- V8Ni [I4/mmm, tetragonal]: LDA electronic DOS in a window of about ±0.2 eV centered on the Fermi energy 1.043 states/eV per atom
- MnCo2Sn [Fm-3m, cubic], under biaxial strain of +1.5% in the (111) plane: BLYP electronic DOS in a window of about ±0.2 eV centered on the Fermi energy 0.319 states/eV per atom, average Fermi velocity 5.529 10⁵ m/s, spin polarization P close to the Fermi level 82.13 %, maximum spin magnetic moment on a single atom 3.131 μB; vs measured: unstrained MnCo2Sn (L2_1, Fm-3m): ordered moment 4 μB (for Mn)